{"formula": "Cu", "case": "(111)-oriented slab, ~10 Å thick, outermost Cu replaced by Ag", "xc": "GGA-PBE", "average DOS within approximately ±0.2 eV of the Fermi level [states/eV per atom]": 0.284}
{"formula": "trigonal GaAlNAs(11-20) slab", "sg": "P3m1, no. 156", "case": "7.1 Å thin film", "xc": "LDA", "ionization potential (IP) [eV]": 5.18}